We ran r²SCAN on Ni3PdSb4Sr2 (P-4m2, no. 115) and found that its DOS at EF with SOC is 0.56 per eV per atom.